Formula & Space group & System & Theory & Result \\
\hline
α-silicon nitride & No. 159 & gadolinium-for-silicon substitution, Wyckoff 6c, CN = 4 (N), d_avg = 1.74 Å & DFT (r2SCAN) & minimum Gd–N interatomic distance in charge state -3 2.14 Å; Gd dopant offset from the lattice site at q = -3 0.35 Å \\
orthorhombic silicon carbodiimide nitride & No. 41 & gadolinium-for-carbon substitution & DFT (r2SCAN) & minimum Gd–N interatomic distance in charge state +3 2.36 Å; Gd dopant offset from the lattice site at q = +3 2.24 Å; minimum Gd–N interatomic distance in charge state +2 2.21 Å; Gd dopant offset from the lattice site at q = +2 2.45 Å; minimum Gd–N interatomic distance in charge state +1 2.17 Å; Gd dopant offset from the lattice site at q = +1 2.33 Å \\